Simulation summary

Within r2SCAN+rVV10, the (010) surface of double perovskite Sr2CdWO6 in P21/c, #14 is found to have an ionization potential (IP) of 6.18 eV.
Within r2SCAN, the (21-31) surface of Be6BCl3F12 in R-3m, #166 is found to have an ionization potential (IP) of 6.83 eV.